First-principles data

crystal, symmetry, theory, electron band mass [m_0]
HfZr2N4, Cm, DFT (r2SCAN), 0.63